optB86b-vdW gives a 5-layer stack of MoS2 in AbA BcB CaC AcA CbC stacking (site letters run upward through the stack, cations lowercase and anions uppercase) (remark: not checked against measurements) a VB edge position relative to E_vac on the upper side of -5.577 eV and a conduction band edge Ec relative to the vacuum level on the upper side of -4.612 eV.